Simulation summary

Task: estimate the r2SCAN ΔSCF result for the cadmium–sulfur complex (CdGa–SP) in zinc-blende gallium phosphide (space group F-43m) (charge 0, atom: S with 3 Ga at 2.39 Å and 1 Cd at 2.61 Å, part of the defect) (remark: such values missed their lab check, which had only other elements; one k-point can split like atoms by about 0.3 eV).
Answer: ΔE_B(S 2p) relative to S_P (q = +1) -0.54 eV, initial-state contribution to the S 2p core-level shift relative to substitutional S on the P site in charge state +1 -0.62 eV and final-state relaxation contribution to the S 2p BE shift (reference: S on the P sublattice at charge +1) 0.08 eV

Q: What does PBEsol ΔSCF on r2SCAN geometries give for the gallium–sulfur complex (GaAs–SAs) in zinc-blende gallium arsenide (charge -1, atom: S with 4 Ga at 2.42 to 2.59 Å, part of the defect) (remark: such values missed their lab check, which had only other elements; one k-point can split like atoms by about 0.3 eV; less sure, as charge may have moved towards the hole)?
A: The ΔE_B(S 2p) relative to S_As (q = +1) is -0.54 eV.

Q: What does HSE06 ΔSCF on r2SCAN geometries give for the nitrogen–sulfur complex (NP–SP) in zinc-blende indium phosphide (space group F-43m) (charge +1, atom: S with 4 In at 2.64 to 2.70 Å, part of the defect) (remark: such values missed their lab check, which had only other elements; one k-point can split like atoms by about 0.3 eV)?
A: The ΔE_B(S 2p) relative to S_P (q = +1) is -0.07 eV.

Task: estimate the r2SCAN ΔSCF result for interstitial H in zinc-blende ZnS (space group F-43m) (charge -1, atom: S with 4 Zn at 2.31 to 2.67 Å, 4.5 Å from the defect) (remark: such values missed their lab check, which had only other elements).
Answer: binding-energy shift of the S 2p photoemission peak from its position in the defect-free material -0.68 eV, initial-state S 2p binding-energy shift with respect to the pristine crystal -0.63 eV and final-state contribution to the S 2p core-level shift relative to the perfect crystal -0.05 eV

Task: estimate the r2SCAN ΔSCF result for the fluorine–sulfur complex (FO–SO) in m-hafnia (charge -1, on the O site with 3 Hf at 2.04 to 2.14 Å, atom: S with 4 Hf at 2.36 to 2.68 Å, 5 O at 2.56 to 2.99 Å and 1 F at 2.65 Å, part of the defect) (remark: such values missed their lab check, which had only other elements).
Answer: ΔE_B(S 2p) relative to S_O (q = 0) -0.21 eV, initial-state contribution to the S 2p core-level shift relative to substitutional S on the O site in charge state 0 -0.03 eV and final-state relaxation contribution to the S 2p BE shift (reference: S on the O sublattice at charge 0) -0.18 eV

Task: estimate the PBEsol ΔSCF on HSE06+D3(BJ) geometries result for an S atom (bonded to 3 W at 2.36 to 2.38 Å; 3.2 Å from the defect's centre; 1.4 Å into the monolayer WS2 from the other interface) at an S vacancy (charge -1; spin moment 1 μB; 1.5 Å into the monolayer WS2 from the interface) in a stack of a-HfO2-coated WS2 monolayer (remark: atoms' shifts narrowly missed their lab check; one small model of the interface; the mean of any spin-split line).
Answer: S 2p core-level binding energy shift, referenced to the mean line inside monolayer WS2 without the defect -0.59 eV

Task: estimate the HSE06 ΔSCF on r2SCAN geometries result for the arsenic–sulfur complex (AsGe–SGe) in diamond-cubic germanium (at the measured lattice, charge +1, atom: S with 3 Ge at 2.37 to 2.38 Å, part of the defect) (remark: such values missed their lab check, which had only other elements; one k-point can split like atoms by about 0.3 eV).
Answer: ΔE_B(S 2p) relative to S_Ge (q = 0) 0.19 eV